Calculations on Sn7C (Pmm2) with DFT (LDA) yield a lowest zone-centre optic mode frequency (negative when imaginary) of 38.48 1/cm.

With DFT (r2SCAN), we obtain for LaZn2HgSi (lanthanum zinc mercury silicide) (Fmm2, orthorhombic) a D(E) averaged from about 0.4 eV below to about 0.4 eV above EF of 0.270 states/eV per atom, an ω_max(Γ) of the simulation cell of 300.2 1/cm and an alloy formation enthalpy from the I4mm parent compounds LaZn3Si and LaHg3Si of -17.59 meV atom⁻¹.

Calculations on CsPN2 (Fd-3m) with DFT-PBEsol yield a lowest zone-centre optic mode frequency (negative when imaginary) of 142.7 1/cm, an average electronic part of the relative permittivity of 5.412, a mean long-wavelength refractive index of 2.326 and a birefringence (ne − no) of 0.000.

Calculations on CaAg2Se2 (P-3m1) with hybrid DFT (HSE06) yield a theoretical lowest direct bandgap of 1.529 eV.